Task: estimate the PBEsol result for tetragonal AlB4N5 [I-4, no. 82].
Answer: static refractive index n(0) averaged over directions 2.176 and ne − no 0.003